N3Sc2Y (space group Cmcm) was studied in DFT (PBEsol) (remark: doubtful: it includes the strain energy of another functional's geometry), where its energy of formation equals -2.02 eV/atom. Se2Ta (space group C2/m) was studied in DFT (PBE) (remark: doubtful: it includes the strain energy of another functional's geometry), where its energy of formation equals -0.80 eV/atom. Hf2Ni2Al (space group P4/mbm) was studied in MACE-MPA-0 (machine-learned potential), where its energy of formation equals -0.58 eV/atom. Within DFT (PBEsol), Mg2SnSiN4 (space group Pc) is found to have an energy of formation of -0.81 eV/atom. Within PBE+rVV10L, an atomically thin sheet of BiGeInTe4 (space group R3m) (number of layers: 1) (remark: doubtful: it includes the strain energy of another functional's geometry) is found to have an energy of formation of -0.14 eV/atom. Within PET-OMAD-S (machine-learned potential), CdMg3S3Se (space group R3m) is found to have an energy of formation of -1.17 eV/atom. Nb2O8TiZr (space group Pm) was studied in DFT (PBEsol), where its energy of formation equals -2.91 eV/atom. Within MACE-MPA-0 (machine-learned potential), Bi2GaO6Sc (space group R3) is found to have an energy of formation of -2.09 eV/atom. C2NbTa (space group R-3m) was studied in DFT-LDA, where its energy of formation equals -0.68 eV/atom. Within DFT (PBEsol), Co5Ge2Si3 (space group P4/mmm) is found to have an energy of formation of -0.36 eV/atom. Cu2NiPt (space group Cm) was studied in PET-OMat-S (machine-learned potential), where its energy of formation equals -0.06 eV/atom. Ta3NbN4 (space group Cmm2) was studied in rev-vdW-DF2, where its energy of formation equals -1.46 eV/atom. MoN2W (space group Pmm2) was studied in AM05 (remark: doubtful: it includes the strain energy of another functional's geometry), where its energy of formation equals -0.54 eV/atom. Hf2Zr3TiC2N4 (space group Amm2) was studied in PET-OMat-S (machine-learned potential), where its energy of formation equals -1.52 eV/atom. Within r2SCAN meta-GGA, C3Hf2Ta (space group Immm) is found to have an energy of formation of -1.07 eV/atom. Within r2SCAN meta-GGA, Al5Cu3Rh2 (space group Cm) (remark: doubtful: it includes the strain energy of another functional's geometry) is found to have an energy of formation of -0.53 eV/atom.